Q: What does PBEsol give for S substituting for Sc at the coincidence interface of Al3Sc(111) with Ta-terminated WC-type TaN(0001) (solute coverage 1 atom per 0.87 nm², 1:4 coincidence cell, 0° rotation, TaN strained -1.6% and -1.6%) (remark: the same calculation in r2SCAN missed its lab check; an idealized interface, with no sites tried inside the TaN; the conductor would break within itself first)?
A: The Rice-Wang strengthening energy per solute atom (positive = strengthening, negative = embrittling), solute remaining on the Al3Sc surface is -0.20 eV.